DFT results

At the r2SCAN level, Sr₂CaAlSi₂ in Ibam shows a shortest Al–Si distance of 2.61 angstrom, a shortest Ca–Si distance of 3.01 angstrom and a shortest Sr–Si distance of 3.14 angstrom. At the r2SCAN level, Co₂MnSi in P4/mmm shows a shortest Co–Mn distance of 2.42 angstrom and a shortest Co–Si distance of 2.42 angstrom. According to r2SCAN, ScInSn in Cmcm has a minimum In–In interatomic distance of 3.00 angstrom and a shortest Sc–Sn distance of 3.01 angstrom. According to r2SCAN, Hf2Ru5AlB2 in P4/mbm has a shortest Ru–B distance of 2.19 angstrom, a shortest Ru–Al distance of 2.60 angstrom and a shortest Hf–B distance of 2.62 angstrom. At the r2SCAN level, manganese in I4/mmm shows a minimum Mn–Mn interatomic distance of 2.69 angstrom. According to r2SCAN, NiPt₃Ag₂ in P3̄m1 has a shortest Ni–Pt distance of 2.59 angstrom, a minimum Ag–Ag interatomic distance of 2.77 angstrom and a minimum Pt–Pt interatomic distance of 2.77 angstrom. At the r2SCAN level, BaLaAgO₃ in P2₁/m shows a shortest Ag–O distance of 2.04 angstrom, a shortest La–O distance of 2.34 angstrom and a shortest Ba–O distance of 2.53 angstrom. At the r2SCAN+rVV10 level, TlIrCl6 in C2 shows a shortest Ir–Cl distance of 2.33 angstrom and a shortest Tl–Cl distance of 2.63 angstrom.